DFT results

Calculations on Tl2ZrB2O6 (R-3m) with r2SCAN+rVV10 yield a calculated direct gap E_g^dir of 4.02 eV.